At the r2SCAN meta-GGA level, CaMg12 (space group I4/mmm) shows a formation energy from the elements of -0.02 eV/atom.
According to r2SCAN meta-GGA, Cs$_{2}$IrAgH$_{6}$ (space group #164) has an avg. Bader charge (Cs) of 0.81 e, an avg. Bader charge (Ir) of 0.11 e, an avg. Bader charge (Ag) of 0.22 e and an avg. Bader charge (H) of -0.33 e.
According to r2SCAN meta-GGA, HfZr2Co2 (space group P4/mbm) has a ρλ product along the least favorable axis of 23.9 ×10⁻¹⁶ Ω m².
At the r2SCAN+rVV10 level, Cs$_{2}$P$_{2}$Se$_{6}$ (space group #71) shows a number of electrons in occupied 5p states per Cs atom of 6.0, a cesium 5p band centre (filled states only, valence band top at zero) of -7.60 eV, a number of electrons in occupied 3p states per P atom of 3.0, a number of electrons in occupied 4p states per Se atom of 4.5 and a selenium 4p band centre (filled states only, valence band top at zero) of -2.00 eV.
At the r2SCAN meta-GGA level, Sc$_{5}$ZrAl$_{3}$ (space group #193) shows an avg. Bader charge (Sc) of 1.23 e, an avg. Bader charge (Zr) of 0.47 e and an avg. Bader charge (Al) of -2.21 e.
At the r2SCAN meta-GGA level, Pd7Au (space group Fm-3m) shows a closest Pd–Au contact distance of 2.79 Å and a distance between nearest palladium atoms of 2.79 Å.
At the r2SCAN+rVV10 level, C$_{9}$H$_{6}$Br$_{2}$Cl$_{2}$N$_{4}$O$_{2}$ (space group #2) shows an electron effective mass m* along a direction tilted 29° from the reciprocal axis a* of 3.4 mₑ, an effective mass of electrons at an angle of 8° to [10$\bar{1}$] of 4.7 mₑ and an effective electron mass at 14° to the b* axis of 7.1 mₑ.
At the r2SCAN meta-GGA level, ErMnGe (space group #62) shows a maximum atomic-sphere spin moment excluding 4f moments of 3.74 Bohr magnetons and an energy difference E$_{non}$-AM − E$_{AM}$ between the most stable non-altermagnetic and altermagnetic orders of -13 meV per magnetic atom.
At the r2SCAN+rVV10 level, YSe$_{2}$Cl$_{2}$ (space group #12) shows an avg. Bader charge (Y) of 2.07 e, an avg. Bader charge (Se) of -0.30 e and an avg. Bader charge (Cl) of -0.74 e.
According to r2SCAN meta-GGA, CuCdCr4S8 (space group F-43m) has a magnetic moment on the copper atom of -0.21 Bohr magnetons and a magnetic moment on the chromium atom of 2.75 Bohr magnetons.
At the r2SCAN meta-GGA level, Cu$_{2}$InAlSe$_{2}$S$_{2}$ (space group #1) shows a hole effective mass along a direction 20° from [101] of 0.46 mₑ, a m$_{h}$* (9° from b) of 1.3 mₑ and a hole effective mass along a direction 14° from [1$\bar{1}$$\bar{1}$] of 4.2 mₑ.
At the r2SCAN meta-GGA level, ZrTiCu2Sn4 (space group P4mm) shows a mean interband ε″ (800–2500 nm) of 30.